Simulation summary

[SevenNet-0 (machine-learned potential)] K5NCl2 (P4/mmm): C11 = 16.72 GPa, C12 = 10.03 GPa, C13 = 9.93 GPa, C33 = 16.31 GPa, C44 = 0.10 GPa